Simulation summary

When the aqueous cleavage of the Si-N bond of Si(NH2)3-NHSi(OH)3 (a cluster model of silicon nitride) by OH⁻ (3 further explicit waters, etchant at 1 mol/L, associative path) is calculated with LC-ωPBE-D3(BJ)/SMD//B3LYP-D4 (remark: this method missed its lab check; ωB97M-V's Si-N barriers are far below those from measured etch rates), the Gibbs energy barrier at 25 °C (largest rise from the reactants or any minimum reached first) is 51.6 kJ/mol and the log10 of the Eyring rate per bond in s⁻¹ (25 °C, 1 mol/L of etchant) is 3.8. When H2O2-mediated Ge–O bond scission in the GeO2 model cluster GeCl(OH)2-OGeH3 in water without cleavage of the etchant's O–O bond (associative pathway, 3 additional explicit waters, etchant concentration 1 mol/L) is calculated with ωB97M-V/C-PCM//B3LYP-D4 (remark: this method missed its lab check), the Gibbs energy barrier at 25 °C (largest rise from the reactants or any minimum reached first) is 45.4 kJ/mol and the log10 of the Eyring rate per bond in s⁻¹ (25 °C, 1 mol/L of etchant) is 4.8. When Ge–Ge bond rupture on H₂O attack in aqueous medium (germanium represented by the cluster GeH(OH)2–GeH3) (alternative associative route rather than the lowest found, in neat water with 3 additional explicit waters) is calculated with LC-ωPBE-D3(BJ)/SMD//B3LYP-D4 (remark: this method missed its lab check; ωB97M-V's barriers for Ge and SiGe are far above those from measured etch rates), the Gibbs energy barrier at 25 °C (largest rise from the reactants or any minimum reached first) is 161.5 kJ/mol. We ran ωB97M-V/C-PCM//B3LYP-D4 on Ge-Sn bond breaking by F⁻(aq) in GeSn modeled as a Ge(OH)3-SnH3 cluster (associative alternative to the lowest reaction path identified, at 1 M etchant with 3 more explicit waters) (remark: this method missed its lab check) and found that its Gibbs energy barrier at 25 °C (largest rise from the reactants or any minimum reached first) is 104.8 kJ/mol. When HF-induced splitting of In(OH)2(H2O)-NHIn(OH)2(H2O) (InN model cluster) at its In–N bond with H3O⁺ as co-reactant under aqueous conditions (3 extra explicit H2O, [preassociated etchant] = 1 M, via initial coordination of the entering group to the metal) is calculated with ωB97M-V/SMD//B3LYP-D4 (remark: this method missed its lab check; the metal has fewer neighbors than in many solids, so may react far more easily than its film; the metal may hold too few waters; ωB97M-V's barriers on metals are below measured ones; forms with a further bridge, which can be much lower, were left out), the Gibbs energy barrier at 25 °C (largest rise from the reactants or any minimum reached first) is 69.7 kJ/mol and the log10 of the Eyring rate per bond in s⁻¹ (25 °C, 1 mol/L of preassociated etchant) is 0.6. We ran PBE0-D3(BJ)/SMD//B3LYP-D4 on the Si(NH2)(OH)2-NH2 + H3O⁺ acid hydrolysis reaction in water (Si–N cleavage, silicon nitride cluster model) (associative pathway, 3 additional explicit waters, etchant concentration 1 mol/L) (remark: this method missed its lab check; ωB97M-V's Si-N barriers are far below those from measured etch rates) and found that its Gibbs energy barrier at 25 °C (largest rise from the reactants or any minimum reached first) is 32.9 kJ/mol and its log10 of the Eyring rate per bond in s⁻¹ (25 °C, 1 mol/L of etchant) is 7.0. When the attack of H3PO4(aq) that breaks the Si–N bond of Si(NH2)3-NHSi(OH)3 (a cluster representing silicon nitride) (associative alternative to the lowest reaction path identified, at 1 M etchant with 3 more explicit waters) is calculated with PBE0-D3(BJ)/SMD//B3LYP-D4 (remark: this method missed its lab check; ωB97M-V's Si-N barriers are far below those from measured etch rates), the Gibbs energy barrier at 25 °C (largest rise from the reactants or any minimum reached first) is 45.9 kJ/mol. We ran ωB97M-V/C-PCM//B3LYP-D4 on the aqueous cleavage of the Si-O bond of Si(OPO(OH)2)(OSiH3)2-OSiH3 (a cluster model of SiO2) by HF2⁻ (associative pathway, 3 additional explicit waters, etchant concentration 1 mol/L) (remark: this method missed its lab check) and found that its Gibbs energy barrier at 25 °C (largest rise from the reactants or any minimum reached first) is 30.2 kJ/mol and its log10 of the Eyring rate per bond in s⁻¹ (25 °C, 1 mol/L of etchant) is 7.5. When the aqueous cleavage of the Sn-O bond of Sn(OH)3-OZn(OH)(H2O)2 (a cluster model of an oxide of In, Ga, Zn or Sn, such as IGZO or ITO) by acid hydrolysis with H3O⁺ (3 further explicit waters, etchant at 1 mol/L, hydrolysis) is calculated with r²SCAN-D4/SMD//B3LYP-D4 (remark: this method missed its lab check; the metal has fewer neighbors than in many solids, so may react far more easily than its film; the metal may hold too few waters; ωB97M-V's barriers on metals are below measured ones; forms with a further bridge, which can be much lower, were left out), the Gibbs energy barrier at 25 °C (largest rise from the reactants or any minimum reached first) is 76.1 kJ/mol and the log10 of the Eyring rate per bond in s⁻¹ (25 °C, 1 mol/L of etchant) is -0.5. We ran DLPNO-CCSD(T)/CBS//B3LYP-D4 plus ωB97M-V/SMD solvation on aqueous-phase Si–O bond scission in the SiO2 model cluster SiF3-OSiH3 by H2O with the assistance of F⁻ (associative alternative to the lowest reaction path identified, at 1 M etchant with 3 more explicit waters) (remark: this method missed its lab check; rough, as a constrained structure stands in for a saddle) and found that its Gibbs energy barrier at 25 °C (largest rise from the reactants or any minimum reached first) is 61.2 kJ/mol. We ran LC-ωPBE-D3(BJ)/SMD//B3LYP-D4 on the attack of OH⁻ on Si(OH)3-CH2SiH3 (a cluster representing SiC or SiCO) with Si–C cleavage in water (associative pathway, 4 additional explicit waters, etchant concentration 1 mol/L) (remark: this method missed its lab check; B3LYP-D4 and ωB97M-V disagree, so the saddle may be misplaced) and found that its Gibbs energy barrier at 25 °C (largest rise from the reactants or any minimum reached first) is 118.3 kJ/mol and its log10 of the Eyring rate per bond in s⁻¹ (25 °C, 1 mol/L of etchant) is -7.9. We ran PBE0-D3(BJ)/SMD//B3LYP-D4 on Ge–H bond scission in GeH3-H by F⁻(aq) (3 more waters included explicitly, 1 mol dm⁻³ etchant, proceeds directly with no adduct) (remark: this method missed its lab check; ωB97M-V's barriers for Ge and SiGe are far above those from measured etch rates) and found that its Gibbs energy barrier at 25 °C (largest rise from the reactants or any minimum reached first) is 161.1 kJ/mol and its log10 of the Eyring rate per bond in s⁻¹ (25 °C, 1 mol/L of etchant) is -15.4. We ran PBE0-D3(BJ)/SMD//B3LYP-D4 on the breaking of the germanium–germanium bond in GeH(SiH3)2-GeH3 (a molecular model of SiGe) by the OH⁻ ion in water (3 more waters included explicitly, 1 mol dm⁻³ etchant, proceeds directly with no adduct) (remark: this method missed its lab check; ωB97M-V's barriers for Ge and SiGe are far above those from measured etch rates) and found that its Gibbs energy barrier at 25 °C (largest rise from the reactants or any minimum reached first) is 114.5 kJ/mol and its log10 of the Eyring rate per bond in s⁻¹ (25 °C, 1 mol/L of etchant) is -7.3. When the aqueous cleavage of the Si-N bond of Si(NH2)2-NH in the ring Si(NH2)2NH(SiH2NH)2 (a cluster model of silicon nitride) by F⁻ (associative pathway, 3 additional explicit waters, etchant concentration 1 mol/L) is calculated with ωB97M-V/SMD//B3LYP-D4 (remark: this method missed its lab check; ωB97M-V's Si-N barriers are far below those from measured etch rates), the Gibbs energy barrier at 25 °C (largest rise from the reactants or any minimum reached first) is 78.5 kJ/mol, the log10 of the Eyring rate per bond in s⁻¹ (25 °C, 1 mol/L of etchant) is -1.0 and the log10 of the second-order Eyring rate constant per bond in L mol⁻¹ s⁻¹ (25 °C, dilute limit) is -1.0. When OH⁻ attack on the germanium model cluster GeH(GeH3)2-H in water with cleavage of the Ge–H bond (associative pathway, 2 additional explicit waters, etchant concentration 1 mol/L) is calculated with LC-ωPBE-D3(BJ)/SMD//B3LYP-D4 (remark: this method missed its lab check; rough, as its top isn't a saddle; ωB97M-V's barriers for Ge and SiGe are far above those from measured etch rates), the Gibbs energy barrier at 25 °C (largest rise from the reactants or any minimum reached first) is 116.7 kJ/mol and the log10 of the Eyring rate per bond in s⁻¹ (25 °C, 1 mol/L of etchant) is -7.7. When the H2O2-induced oxidation in water of the Ga–As linkage in a GaCl2(H2O)–AsH2 cluster representing GaAs (pathway other than the lowest located, oxidation via two or more elementary steps, 3 additional waters treated explicitly, 1 molar etchant) is calculated with LC-ωPBE-D3(BJ)/SMD//B3LYP-D4 (remark: this method missed its lab check; the metal has fewer neighbors than in many solids, so may react far more easily than its film; the metal may hold too few waters; ωB97M-V's barriers on metals are below measured ones), the Gibbs energy barrier at 25 °C (largest rise from the reactants or any minimum reached first) is 122.8 kJ/mol.